At the r2SCAN+rVV10 level, MoO₆TaTh [P2₁/c, No. 14] shows a shear modulus of 84 GPa and a Young's modulus (Y) of 219 GPa.